Simulation summary

Within the mean of r2SCAN and BEEF-vdW, O on the Pd(111)-supported Ru monolayer with an interlayer of Os (slab strained by +4%) is found to have an E_ads(O) at 1/4 ML of -3.10 eV, a ΔE_ads(O, 1/4 → 1/2 ML) of -2.41 eV, a differential O adsorption energy from 1/2 to 1 ML of -2.05 eV, a ΔWF at 1/4 ML coverage of 0.44 eV, a ν(O–surface) at 1/4 ML coverage of 428 cm^-1 and a layer inversion energy for the two outermost layers under adsorbed oxygen of 0.12 eV atom⁻¹.

Within r2SCAN (our DFT code), atomic oxygen on a -3% strained Be(0001) surface is found to have an E_ads(O) at 1/4 ML of -3.71 eV, a ΔE_ads(O, 1/4 → 1/2 ML) of -3.19 eV, a differential O adsorption energy from 1/2 to 1 ML of -0.42 eV and a ΔWF at 1/4 ML coverage of 0.18 eV.

oxygen on Nb(110) at +5% strain was studied in BEEF-vdW (Quantum ESPRESSO, free layers: 2, layers: 4), where its E_ads(O) at 1/4 ML equals -4.87 eV and its ΔWF at 1/4 ML coverage equals -0.07 eV.

atomic oxygen on a -4.8% strained Ir(111) surface was studied in BEEF-vdW (Quantum ESPRESSO), where its E_ads(O) at 1/4 ML equals -1.36 eV, its ΔE_ads(O, 1/4 → 1/2 ML) equals -0.832 eV, its ΔWF at 1/4 ML coverage equals 0.53 eV and its ν(O–surface) at 1/4 ML coverage equals 512 cm^-1.

atomic oxygen on a +6% strained Pt(111) surface was studied in BEEF-vdW (VASP), where its E_ads(O) at 1/4 ML equals -1.49 eV, its ΔE_ads(O, 1/4 → 1/2 ML) equals -1.08 eV, its differential O adsorption energy from 1/2 to 1 ML equals -0.382 eV and its ΔWF at 1/4 ML coverage equals 0.21 eV.

Within PET-MAD (a learned potential), oxygen on a +2% strained aluminum (111) surface with a layer of palladium just beneath the top atomic layer is found to have an E_ads(O) at 1/4 ML of -5.39 eV, a ΔE_ads(O, 1/4 → 1/2 ML) of -5.65 eV, a differential O adsorption energy from 1/2 to 1 ML of -6.39 eV and a ν(O–surface) at 1/4 ML coverage of 354 cm^-1.

Within r2SCAN (VASP), oxygen on Fe(110) at -4.5% strain is found to have an E_ads(O) at 1/4 ML of -3.57 eV, a ΔE_ads(O, 1/4 → 1/2 ML) of -1.91 eV, a differential O adsorption energy from 1/2 to 1 ML of -1.09 eV, a ΔWF at 1/4 ML coverage of 0.14 eV and a ν(O–surface) at 1/4 ML coverage of 502 cm^-1.

Within the mean of r2SCAN and BEEF-vdW, oxygen on Sc(0001) at -4.8% strain is found to have an E_ads(O) at 1/4 ML of -6.20 eV, a ΔWF at 1/4 ML coverage of 0.02 eV, a ν(O–surface) at 1/4 ML coverage of 357 cm^-1 and a layer inversion energy for the two outermost layers under adsorbed oxygen of 0.00 eV atom⁻¹.

O_ads on Os(0001) covered with one monolayer of Co (strain = -3%) was studied in r2SCAN (VASP, four layers), where its E_ads(O) at 1/4 ML equals -3.19 eV, its ΔE_ads(O, 1/4 → 1/2 ML) equals -2.57 eV and its differential O adsorption energy from 1/2 to 1 ML equals -1.81 eV.